Simulation summary

| formula | system | method | remark | isotropic ⁷³Ge hyperfine constant [MHz] | ⁷³Ge axial hyperfine parameter b (defined by A∥ = a + 2b) [MHz] |
|---|---|---|---|---|---|
| Ge | interstitial Ge (Geᵢ), at the measured lattice, charge +1, spin 1/2, about Cs symmetry, nucleus: Ge with 4 Ge at 2.44 to 2.45 Å, 5.68 Å from the atom with the most spin, mean of 2 alike | r2SCAN on HSE06 geometries | this charge is never the stable one; the isotropic part lacks core polarization | -11.7 | -1.36 |